Simulation summary

[HSE06 with spin-orbit coupling where it matters, over all directions] wurtzite-derived Mg₂SbN₃: electron effective mass m* = 0.25 m0
[r²SCAN+rVV10, without spin-orbit coupling, over all directions] SnZn₃Cs₂P₄ [Cm]: electron effective mass m* = 0.18 m0
[r²SCAN+rVV10] KHgNO₃Cl₂ [P6₃/mmc]: electron effective mass m* = 2.01 m0
[HSE06 with spin-orbit coupling where it matters, over all directions] orthorhombic perovskite zinc metagermanate: electron effective mass m* = 0.27 m0
[r²SCAN, without spin-orbit coupling, over all directions] CuLuSrS₃ [Cmcm]: electron effective mass m* = 0.59 m0
[HSE06 with spin-orbit coupling where it matters, over all directions] Sr2Zn3O5 [Immm]: electron effective mass m* = 0.35 m0
[r²SCAN+rVV10] ScAl(BO3)2 [R-3]: electron effective mass m* = 3.59 m0
[r²SCAN, without spin-orbit coupling, over all directions] NbTl₃Se₄ [I4̄3m]: electron effective mass m* = 1.75 m0
[HSE06 with spin-orbit coupling where it matters, over all directions] ScHo₃O₆ [Ia3̄] (remark: without spin-orbit coupling): electron effective mass m* = 0.61 m0
[HSE06 with spin-orbit coupling where it matters, over all directions] praseodymium vanadate [I4₁/amd] (remark: without spin-orbit coupling): electron effective mass m* = 1.06 m0
[r²SCAN+rVV10] CuYTe₂ [P3m1]: electron effective mass m* = 0.56 m0
[r²SCAN] Cd₃TeS₂ [Cmc2₁]: electron effective mass m* = 0.14 m0